Compound  Space group  Method  G [GPa]  Young's modulus of elasticity [GPa]  Poisson's ratio ν  Density ρ [g/cc]  Bulk modulus [GPa]  Universal anisotropy index (5G_V/G_R + K_V/K_R − 6)  measured
CsCl-type CsAu  Pm-3m  r2SCAN meta-GGA  8.0  20.2  0.26  7.02  14.0  0.20  density 7.065 g/cm³ (CsCl type)